Computed values

Q: What does r²SCAN+rVV10 give for W_4 on bare Si(100)-p(2×2) with tilted (buckled) dimers (most stable configuration found, no reaction with the surface) (remark: this method missed its lab check; an atom lies within the surface; a much lower form may have been missed; rests on an intact structure that is metastable against reacting with the surface; the flat form isn't level)?
A: The energy per atom relative to the bulk metal is 1.96 eV, the binding energy per atom against free atoms (positive if bound) is 6.40 eV and the energy to split into adsorbed clusters of 2 and 2 atoms is 1.53 eV.